{"compound": "gas-phase dissociative ionization e⁻ + Te(NHMe)(NEtMe) → Te(NEtMe)⁺ + NHMe + 2 e⁻", "method": "PBE0-D3(BJ)//ωB97X-D3(BJ)", "remark": "not checked against measurements; a ground state's spin is unsure", "thermodynamic threshold energy at 0 K [eV]": 9.25}
{"compound": "non-crystalline In–Ga–Zn oxide with [In]:[Ga]:[Zn] = 1:3:6", "system": "O atom (bonded to 1 In, 1 Ga and 1 Zn; 3.73 Å from the defect) at an O vacancy with one H 2.9 Å away (charge -1; as H on metal; the missing O was bonded to 1 Ga and 2 Zn; the metals nearest to the vacant site are Ga at 1.5 Å, Zn at 1.7 Å, Zn at 1.8 Å, Zn at 2.7 Å and Ga at 3.3 Å)", "method": "r2SCAN", "remark": "not checked against measurements; a learned potential made the glass; metals trap two of the electrons, and in HSE06 such forms are almost never as stable as charge +1; without the cell's charged background, about 0.2 eV higher per unit of positive charge; with the core hole its sign may differ", "initial-state O 1s core-level shift (CLS) from the mean O binding energy in the defect-free film [eV]": -0.72, "ΔEB(O 1s, initial state) with respect to the same site in the defect-free cell [eV]": -0.29}
{"compound": "NiSi", "space_group": "Pnma", "system": "Al-Al pair (Al on Si's site), MnP type structure, 96-site supercell, 2.72 Å apart, on lattice sites 2.65 Å apart, sharing 2 host neighbours", "method": "RPBE on rescaled r²SCAN geometries", "remark": "not checked against measurements", "binding energy (positive for attraction) [eV]": -0.050}
{"compound": "reaction HI* → H* + I* on Al/Co-terminated CoAl(110) precovered with 3.3 I per nm²", "system": "slab area 0.91 × 10⁻¹⁴ cm² per cell", "method": "r²SCAN+rVV10//rev-vdW-DF2", "remark": "the same calculation in rev-vdW-DF2 missed its lab check on clean surfaces' barriers; the saddle is mainly another motion than the bond's breaking; the slab's lower magnetic state isn't used", "energy barrier for the surface reaction from the adsorbed initial state [eV]": 0.00, "reverse activation barrier from the separately adsorbed products [eV]": 2.76}
{"compound": "rutile SnO2", "space_group": "P42/mnm", "system": "Cr on Sn's site, charge +2, spin 1, about C2v symmetry, nucleus: O with 1 Cr at 1.88 Å and 2 Sn at 2.13 to 2.16 Å, 1.88 Å from the atom with the most spin, mean of 4 alike", "method": "r²SCAN on HSE06 geometries", "remark": "the sign means little, as η is near 1", "electric quadrupole interaction constant eQV_zz/h of O-17 [MHz]": 3.68}
{"compound": "V_Ga close to the coherent Al0.5Ga0.5N/GaN(0001) heterointerface, Al0.5Ga0.5N strained to GaN", "system": "1.6 Å into the GaN from interface 2 (N-face (000-1) GaN against Al0.5Ga0.5N), site bonded to 4 N", "method": "r2SCAN", "remark": "one site in one model; the same calculation in HSE06 missed its lab check", "Hubbard U of the defect level, U_eff, with q = -1 as the middle charge state [eV]": 0.40, "Hubbard U of the defect level, U_eff, with q = -2 as the middle charge state [eV]": 0.45}
{"compound": "bare (100) face of TiN", "system": "C atom (bonded to H and 2 C, and to Ti of the surface) of intact adsorbed MgCp2, adsorbed at a surface density of 0.86 × 10¹⁴ per cm²", "method": "r²SCAN on r²SCAN+rVV10 geometries", "remark": "partly dissociated, with a bond stretched by over 18%", "C Bader charge (ground state) [e]": -0.23, "QTAIM charge of C in the presence of the core hole, including the hole's charge [e]": -1.30, "gain in QTAIM electron population of the adsorbate due to the core hole (exaggerates the charge transfer)": 0.52}
{"compound": "aluminum nitride", "system": "Li-on-Al substitution next to a B-on-Al substitution, charge 0, spin 1, about C1 symmetry, nucleus: Al with 4 N at 1.87 to 1.96 Å, 1.96 Å from the atom with the most spin", "method": "PBEsol on HSE06 geometries", "²⁷Al quadrupolar coupling constant [MHz]": 5.49, "spin-up minus spin-down electron count in the atom's Voronoi cell [electrons]": 0.001}
{"compound": "amorphous SiO2 with 4.1 OH per nm²", "system": "band of the bend of OH bonded to Si (mixed with the Si-O stretch of OH bonded to Si; motion of the slab's own bonds; one mode per cell) at the reacting site after the step O-H* + SiH2I2 → O-SiH2I* + HI, 1.5 nm² cell", "method": "rev-vdW-DF2", "remark": "not checked against measurements; one small patch, and a learned potential made the glass; the product may have lower forms", "integrated IR absorption intensity per cell, polarised along the surface normal [km/mol]": 0.9}
{"compound": "Ta on Ni's site in amorphous Ni50Ta50", "system": "mean over sites", "method": "RPBE on r²SCAN geometries", "remark": "not checked against measurements; a learned potential made the glass; only 2 sites gave a value; sites were chosen for an easy hop of the host's atom", "defect-pair binding energy with a neighbouring V_Ni (positive: attractive, negative: repulsive) [eV]": 0.19}
{"compound": "zircon-type hafnium silicate", "system": "W-on-Hf substitution", "method": "HSE06", "remark": "a further charge may be stable", "maximum stable charge state [e]": 2, "lowest stable charge state [e]": -4}
{"compound": "MnCl2 (10-14)", "system": "reaction Mn* + 2 Cl* + 2 HBr(g) → Mn vacancy + MnBr2(g) + 2 HCl(g) at a top Mn atom (originally bonded to 5 Cl), periodic surface cell, 1.58 nm² in area", "method": "rev-vdW-DF2//r²SCAN+rVV10", "remark": "r2SCAN+rVV10 missed its lab check on which materials etch", "overall reaction energy per removed atom [eV]": 2.13}
{"compound": "(CH3)2NNH2(a) → N(CH3)2(a) + NH2(a) on Ru(0001) precovered with 2.9 × 10¹⁴ CH2CHCH2/cm²", "system": "slab area 1.02 × 10⁻¹⁴ cm² per cell", "method": "harmonic transition-state theory on RPBE//rev-vdW-DF2", "remark": "any barrier to entering the layer is left out; may be too fast, as any rise to the separated fragments isn't counted", "log10 γ (reaction probability per gas-phase collision with the surface, no blocking by the layer, 300 °C)": -15.0}
{"compound": "I elimination from adsorbed SiH2I2 to adsorbed SiH2I on Si-terminated IrSi(011) (lattice axes b < a < c) carrying 19.1 Ir/nm²", "system": "slab area 1.57 × 10⁻¹⁴ cm² per cell", "method": "harmonic transition-state theory on r²SCAN+rVV10//rev-vdW-DF2", "remark": "the same calculation in rev-vdW-DF2 missed its lab check on clean surfaces' barriers; it may split as it lands; the surface itself rearranges; the saddle is mainly another motion than the bond's breaking", "log10 of the rate constant of the forward reaction in s⁻¹ at 200 °C": 8.2, "log10 of the rate constant of the forward reaction in s⁻¹ at 300 °C": 9.0, "log10 of the rate constant of the forward reaction in s⁻¹ at 400 °C": 9.5}
{"compound": "germanium", "system": "S-vacancy complex, total magnetic moment 1 μB for q = -1 and 0 μB for q = -2", "method": "DD-r²SCAN", "remark": "less sure for a partly filled level; depends on the cell's size", "(-1/-2) CTL above the VBM [eV]": 0.44, "(-1/-2) CTL below the CBM [eV]": 0.26}
{"compound": "the gas-phase silylation ScBr3 + Si2Cl6 → Sc(SiCl3)Br2 + SiBrCl3", "method": "ωB97X-D3(BJ)", "newly formed Si–Br bond distance in product 2 [Å]": 2.18, "Si–Br Mayer bond order in the second product (new bond)": 1.25, "Hirshfeld (stockholder) charge on the second product's Si atom [e]": 0.32}
{"compound": "CHCHCCCH* → C2H2* + CHCC* on Co/Si-terminated CoSi2(110)", "method": "r²SCAN+rVV10//rev-vdW-DF2", "remark": "not checked against measurements; the surface itself rearranges", "surface reaction energy ΔE, each adsorbate in its own cell [eV]": -0.20}
{"compound": "short-circuited TiN(111)/Pca2_1-ZrO2(001)/TiN(111) heterostructure with each electrode terminated by its Ti plane", "system": "8 cation planes thick, rock-salt TiN strained to fit the film, abrupt single-domain model, polarization counted from cubic fluorite, with 1/2 O added and 1/2 H added for each outermost cation at its top interface, polarized toward the top interface, at the interface that the polarization points away from", "method": "r²SCAN+rVV10", "remark": "not checked against measurements", "interface distance d from the film's terminal cations to the electrode's first atomic layer [Å]": 2.79, "rumpling of the electrode's first atomic plane [Å]": 0.17, "areal Bader charge density of the nearer half of the electrode [e/nm²]": 6.01, "average net Bader charge of the outermost O in the film [e]": -1.41, "height of the film's outermost O atom relative to its last cation plane [Å]": 1.67}
{"compound": "Zr monomer at a close-packed step on Nb(110)", "method": "transition-state theory on RPBE with PBEsol's prefactor", "remark": "the same calculation in r2SCAN+rVV10 missed its lab check on barriers; the slab's magnetism may be an artefact; the prefactor is assumed, and may be tenfold off", "rate constant k(25 °C) per path for descent of the step by the exchange mechanism [s⁻¹]": 2200, "rate constant k(100 °C) per path for descent of the step by the exchange mechanism [s⁻¹]": 140000, "rate constant k(250 °C) per path for descent of the step by the exchange mechanism [s⁻¹]": 1.6e+07, "rate constant k(400 °C) per path for descent of the step by the exchange mechanism [s⁻¹]": 2.2e+08}
{"compound": "unsupported (0001) film of hexagonal (P-3m1) La2O3, 4 cation layers thick", "system": "O-rich ending with 2 added O per face as peroxide per 53 Å² cell, 2×2, hkl relative to a 3.9 Å × 3.9 Å × 6.1 Å cell", "method": "r²SCAN+rVV10", "remark": "not checked against measurements", "specific surface energy (mean of both faces, relative to the crystal and free O2 at 0 K) [J m-2]": 0.9, "ΔE with bulk hexagonal (P-3m1) and free O2 at 0 K as references [meV per cation]": 395.2, "surface peroxide formation energy E_f per extra O atom (bare slab reference, O2 reservoir, negative if favorable) [eV]": -0.042, "absolute electrostatic potential energy difference between the vacuum regions on either side of the slab [eV]": 0.00, "ionisation energy change ΔIE from the bare film (bulk band-edge reference, two-face average) [eV]": -0.16}
{"compound": "a Ga dangling bond (backed by three N) near the interface of SiO2 on the polar faces of Al0.25Ga0.75N", "system": "0.6 Å into the Al0.25Ga0.75N from interface 1, the metal face, (0001), of Al0.25Ga0.75N against SiO2, total charge 0, reaction: among the atoms of Ga• + H2S, a step that breaks Ga-O and S-H and forms Al-S, Ga-O and O-H", "method": "HISS", "remark": "one path at one site in one model; a more direct path may be much lower; more than one step, with one saddle converged; not checked against measurements", "transition-state energy relative to the isolated neutral dangling bond and gas-phase H2S [eV]": 1.01}
{"compound": "H2SO5-driven aqueous oxidation of Si-H in the Si(OSiH3)(SiH3)2-H model cluster of native silicon oxide", "system": "one-step oxidation mechanism, with 3 additional explicit waters, etchant as a preformed complex at 1 M", "method": "B3LYP-D4/C-PCM", "remark": "this method missed its lab check", "free energy difference at 25 °C between the two points that fix the ωB97M-V barrier (upper minus lower) [kJ mol⁻¹]": 124.7}
{"compound": "amorphous oxide of Ga and Zn in the atomic ratio 5:1", "system": "O atom (bonded to 3 Ga; 2.55 Å from the defect) at interstitial H (charge -1; as H on metal; nearest metals Ga at 1.6 Å, Ga at 1.6 Å, Ga at 2.9 Å, Ga at 3.0 Å and Ga at 3.3 Å)", "method": "HSE06 on r²SCAN geometries", "remark": "such values missed their lab check; a learned potential made the glass; usually not the lowest form at this charge", "¹⁷O quadrupole coupling C_Q (eQV_zz/h) [MHz]": 6.80}
{"compound": "beta-gallium oxide", "system": "N-on-O substitution next to a Ge-on-Ga substitution, charge +1, spin 1/2, on the Ga site with 4 O at a mean 1.84 Å and the O site with 3 Ga at a mean 1.87 Å, about C1 symmetry, nucleus: Ge with 3 O at 1.76 to 1.77 Å and 1 N at 1.83 Å, part of the defect, 1.83 Å from the atom with the most spin", "method": "DD-PBE0 on HSE06 geometries", "⁷³Ge quadrupolar coupling constant [MHz]": -21.3, "spin-up minus spin-down electron count in the atom's Voronoi cell [electrons]": -0.001}
{"compound": "amorphous oxide of In and Ga in the atomic ratio 1:2", "system": "O atom (neighbours Ga at 1.81 Å (which has 4 O), In at 2.08 Å (5 O), In at 2.26 Å (5 O); 2.54 Å from the defect) at an O vacancy (charge 0; the missing O was bonded to 2 In and 1 Ga; nearest metals Ga at 1.5 Å, In at 1.8 Å, In at 2.3 Å, Ga at 3.4 Å and Ga at 3.4 Å), 1 eV smearing, energy calibration from the experimental ZnO peak position", "method": "r²SCAN with a full core hole", "remark": "such values missed their lab check; a learned potential made the glass", "O K-edge XANES onset energy at σ = 0.25 Mb [eV]": 530.94, "O K-edge XAS centroid (528–548 eV) [eV]": 538.18, "energy of the 1st of 3 peaks in the oxygen K-edge X-ray absorption spectrum [eV]": 534.1, "absorption peak position E_peak at the O K edge (peak 2 of 3) [eV]": 536.6, "oxygen K-edge NEXAFS peak position (3rd peak out of 3) [eV]": 540.7}
{"compound": "the fourth transition state in the aqueous cleavage of the Si-Si bond of SiHF-Si on an edge of a ten-atom cage cut from silicon and capped with H, as on a (100) face (a cluster model of silicon) by NH2O⁻", "system": "3 further explicit waters, etchant at 1 mol/L, associative path; at this point: H transfer", "method": "ωB97M-V/SMD//B3LYP-D4", "net atomic charge of the silicon centre from intrinsic atomic orbitals [e]": 1.32, "q_IAO(leaving Si) [e]": -0.17}
{"compound": "SiO2 on 4H-SiC(1-100)", "system": "interstitial C (charge +2; 0.9 Å into the 4H-SiC from the interface; nearest its centre are C at 0.0 Å, C at 1.5 Å and C at 1.5 Å) in a stack", "method": "PBEsol on HSE06 geometries", "remark": "atoms' shifts narrowly missed their lab check; one small model of the interface; includes a wider rearrangement of the stack; atoms move off their sites", "initial-state Si 2p binding energy shift due to the defect, for a single atom 2.9 Å from the defect centre [eV]": 0.84, "initial-state Si 2p core-level shift (CLS) in binding energy due to the defect for a single atom at 3.0 Å from its centre (3rd highest in value of 3 inequivalent sites there) [eV]": 0.95, "initial-state Si 2p core-electron binding energy shift (ΔCEBE) induced by the defect on one atom lying 3.0 Å from its centre, the 2nd of 3 classes at that radius from highest to lowest value [eV]": 1.22, "defect-induced ΔEB(Si 2p) (initial state, one atom 3.0 Å from the defect center, highest of 3 distinct values there) [eV]": 1.50, "initial-state C 1s binding energy shift due to the defect, for a single atom 3.0 Å from the defect centre [eV]": 0.78, "defect-induced ΔEB(Si 2p) (initial state, one atom 3.1 Å from the defect center, lower of 2 distinct values there) [eV]": 1.23}
{"compound": "non-crystalline In–Ga–Zn oxide with [In]:[Ga]:[Zn] = 1:3:2", "system": "Zn atom (neighbours O at 1.86 and 1.89 Å; nearest metal Ga at 2.79 Å; 1.39 Å from the defect) at an O vacancy with one H 3.9 Å away (charge 0; as H on metal; the missing O was bonded to 2 Ga and 1 Zn; the metals nearest to the vacant site are Zn at 1.4 Å, Ga at 1.9 Å, Ga at 2.3 Å, Zn at 3.1 Å and Zn at 3.7 Å)", "method": "LAK on r²SCAN geometries", "remark": "a learned potential made the glass; this form is never the stable one in HSE06", "s-channel spin population in the atom's projector augmented-wave sphere [electrons]": 0.041, "on-site p spin magnetisation within the PAW radius [electrons]": 0.057, "d-orbital spin population in the atom's PAW sphere [electrons]": 0.019}
{"compound": "F in place of one Al atom in the top plane of the Al-terminated NiAl(100) surface", "method": "rev-vdW-DF2", "remark": "this method missed its lab check on pure metals; the clean slab may be magnetic; metastable, as the impurity lies over 1 eV lower away from the site", "ΔE for host + HF(g) → host with F replacing one Al + ½ H2(g) + Al(s) [eV]": 1.62}
{"compound": "Cl elimination from adsorbed SiH3Cl to adsorbed SiH3 on Si-terminated PtSi(011) (lattice axes b < a < c) carrying 17.7 Pt/nm²", "system": "slab area 1.58 × 10⁻¹⁴ cm² per cell", "method": "harmonic transition-state theory on rev-vdW-DF2", "remark": "this method missed its lab check on clean surfaces' barriers; an adsorbed state may be short-lived; it may split as it lands; the path may rise further; only an estimate, as no saddle converged; further bonds break past the saddle", "log10 of the rate constant of the forward reaction in s⁻¹ at 200 °C": 12.4, "log10 of the rate constant of the forward reaction in s⁻¹ at 300 °C": 12.3, "log10 of the rate constant of the forward reaction in s⁻¹ at 400 °C": 12.3}
{"compound": "C", "space_group": "Fd-3m", "system": "Be on C's site next to a vacancy of C, net spin 1 μB at charge -1 and 2 μB at charge -2", "method": "DD-r²SCAN", "(-1/-2) CTL above the VBM [eV]": 2.68, "(-1/-2) CTL below the CBM [eV]": 2.90}
{"compound": "free-standing Hf0.5Zr0.5O2 slab (parent phase: polar orthorhombic Pca21, orientation: (001), cation layers: 6)", "system": "polar axis along c, alternating Hf/Zr layers, 3 OH⁻ added to the positive face and 3 H⁺ to the negative face per 1×2 cell (53 Å²)", "method": "r²SCAN+rVV10", "remark": "not checked against measurements; includes the effect of the field from its faces' net charge; rough, as the bare film leaves this phase", "H2O uptake energy of the bare film, normalised to the number of charge pairs placed on its faces (negative if favourable) [eV]": -1.732}